Task: estimate the r2SCAN+rVV10 result for a neutral Sn atom on Si's site in 4H-SiC (0001) surface with all dangling bonds capped by H (0.98 nm² simulation cell).
Answer: mean bond distance from Sn in the top atomic layer to neighbouring host atoms 2.80 Å, mean distance from Sn in the third atomic layer to its bonded host neighbours 2.11 Å and mean length of the Sn atom's bonds to the host (in the fifth atomic layer) 2.09 Å

Task: estimate the r2SCAN+rVV10 result for a neutral Sn atom on Ge's site in clean Ge(001)-2×1 (1.28 nm² cell).
Answer: mean bond distance from Sn in the top atomic layer to neighbouring host atoms 2.73 Å, average bond distance ⟨r⟩ to the surrounding host atoms for Sn in the second atomic plane 2.65 Å, mean length of the Sn atom's bonds to the host (in the third atomic layer (between the dimer rows)) 2.62 Å, mean length of the Sn atom's bonds to the host (in the fourth atomic layer (between the dimer rows)) 2.61 Å, mean length of the Sn atom's bonds to the host (in the fourth atomic layer (under a dimer row)) 2.59 Å and mean bond length ⟨d(Sn–host)⟩ for Sn at a site in the 6th atomic layer 2.59 Å

Q: What does r2SCAN+rVV10 give for the reaction Sn (adatom) + As (top layer) → Sn (top layer) + As (adatom) (incorporation of an adatom) on clean Si(001)-2×1 terminated by a monolayer of As (2.36 nm² simulation cell)?
A: The mean adatom–host bond distance for tin is 2.69 Å and the average distance from the top-layer Sn atom to its bonded host neighbors is 2.65 Å.

Q: What does r2SCAN+rVV10 give for a neutral Sn atom on Si's site in clean Si(111)-(2×2) with adatoms (1.54 nm² simulation cell)?
A: The mean length of the Sn atom's bonds to the host (in an adatom's place) is 2.75 Å, the mean length of the Sn atom's bonds to the host (in the top atomic layer (a site that bears an adatom)) is 2.63 Å, the mean length of the Sn atom's bonds to the host (in the top atomic layer (a threefold site)) is 2.62 Å, the average bond distance ⟨r⟩ to the surrounding host atoms for Sn in the second atomic plane is 2.59 Å, the mean distance from Sn in the third atomic layer to its bonded host neighbours is 2.56 Å and the mean bond length ⟨d(Sn–host)⟩ for Sn at a site in the 6th atomic layer is 2.53 Å.

Q: What does r2SCAN+rVV10 give for a neutral Sn atom on Ga's site in H-covered GaN(0001) surface with (2×2) periodicity and N adatoms (1.05 nm² simulation cell) (remark: the polar slab has an unscreened field)?
A: The mean length of the Sn atom's bonds to the host (in the top atomic layer (a covered site)) is 2.03 Å, the mean length of the Sn atom's bonds to the host (in the top atomic layer (a site that bears an adatom)) is 2.20 Å and the mean length of the Sn atom's bonds to the host (in the fifth atomic layer) is 2.05 Å.